First-principles data

## Rb2NaInF6:Cr³⁺
VASP and PySCF (embedded CASSCF) results
⁴A_2 → ²E transition energy: 2.444 eV
E_abs(⁴T_2): 1.721 eV
emission transition energy: 1.385 eV

## Mo³⁺-doped Cs2NaInCl6
embedded-cluster CASCI(3,5) on r2SCAN orbitals results
⁴A_2 → ²E transition energy: 1.271 eV
⁴T_2 Stokes shift: 0.578 eV
emission transition energy: 1.271 eV